DFT results

- orthorhombic ordered Sc₀.₈Ga₀.₂N [Immm, no. 71]: LDA E_form -1.90 eV atom⁻¹
- trigonal Pt₂S₂Se₄W [P3m1, no. 156]: rVV10 E_form -0.32 eV atom⁻¹
- monoclinic CdMgO₇V₂ [C2, no. 5]: SCAN (remark: doubtful: it includes the strain energy of another functional's geometry) E_form -2.50 eV atom⁻¹
- In2Ga2P3As [R3m]: TM E_form -0.21 eV atom⁻¹
- monoclinic ordered HfS₁.₅Se₀.₅ [C2/m, no. 12]: HSE06+D3(BJ) E_form -1.78 eV atom⁻¹
- Ca4IrRhAg2N2 [I4/mmm]: HSE E_form -0.54 eV atom⁻¹
- tetragonal Zn₂SiO₄ (zinc silicate) [I4̄2m, no. 121]: LDA E_form -2.39 eV atom⁻¹; vs experimental value: Zn2SiO4 (R-3): formation enthalpy = -1636.7 kJ/mol, or -2.4233 eV/atom (298 K)
- orthorhombic C₃SiTa₄ [Pmm2, no. 25]: TPSS E_form -0.12 eV atom⁻¹
- tetragonal C₂N₂Ti₃V [P4mm, no. 99]: HSE (remark: doubtful: it includes the strain energy of another functional's geometry) E_form -1.33 eV atom⁻¹
- theta-Al₂Cu: WC E_form -0.19 eV atom⁻¹; vs experimental value: formation enthalpy = -9.75 kcal/mol (298 K)
- cubic CuRu₂W [Fm3̄m, no. 225]: HSE (remark: doubtful: it includes the strain energy of another functional's geometry) E_form 0.03 eV atom⁻¹
- orthorhombic ordered TiSe₀.₅S₀.₅ [Imma, no. 74]: AM05 E_form -1.28 eV atom⁻¹
- orthorhombic GaN₈Sc₆Y [Cmmm, no. 65]: r²SCAN E_form -1.86 eV atom⁻¹
- hexagonal GeRu₂ [P6̄2m, no. 189]: PET-OMAD-S (machine-learned potential) E_form 0.04 eV atom⁻¹
- orthorhombic BIr₂ [Pnnm, no. 58]: PET-OMAD-S (machine-learned potential) E_form -0.02 eV atom⁻¹
- triclinic AsFe₂PTe₂ [P1̄, no. 2]: GGA-PBEsol E_form -0.41 eV atom⁻¹
- Ni5AuSn6 [R-3]: r²SCAN E_form -0.19 eV atom⁻¹
- triclinic Br₅ClPbRbSb [P1, no. 1]: HSE E_form -1.14 eV atom⁻¹
- rhombohedral AsCrF₆ [R3̄, no. 148]: r2SCAN+rVV10 E_form -2.56 eV atom⁻¹
- rhombohedral AsCdSeY [R3m, no. 160]: r2SCAN+rVV10 E_form -0.98 eV atom⁻¹
- monoclinic O₁₂Se₃Te [P2, no. 3]: MACE-MPA-0 (machine-learned potential) E_form -0.51 eV atom⁻¹
- Cd2SiO4 [I4/mmm]: RPA@r2SCAN E_form -1.84 eV atom⁻¹
- tetragonal Al₃FeIr₂ [P4/mmm, no. 123]: r²SCAN E_form -0.77 eV atom⁻¹
- monoclinic GaNb₅ [P2/m, no. 10]: optPBE-vdW E_form -0.11 eV atom⁻¹
- hexagonal LaLuO₃ (lanthanum lutetium oxide) [P6̄m2, no. 187]: r²SCAN E_form -3.54 eV atom⁻¹
- LaScGa2 [P4/mmm]: LDA E_form -0.62 eV atom⁻¹
- trigonal La₄O₉Y₂ [P3m1, no. 156]: GGA-PBEsol E_form -3.49 eV atom⁻¹
- MgPd2Cu [Fm-3m]: LDA E_form -0.48 eV atom⁻¹
- hexagonal ordered SrCuP₀.₅As₀.₅ [P6̄m2, no. 187]: GGA-PBEsol E_form -0.83 eV atom⁻¹
- In3Ga2AsSb4 [R3m]: PET-OMAD-S (machine-learned potential) E_form -0.10 eV atom⁻¹
- hexagonal AlAuZr [P6̄m2, no. 187]: GGA-PBEsol E_form -0.66 eV atom⁻¹
- Na2SrGeBr6 [R3]: LDA E_form -1.80 eV atom⁻¹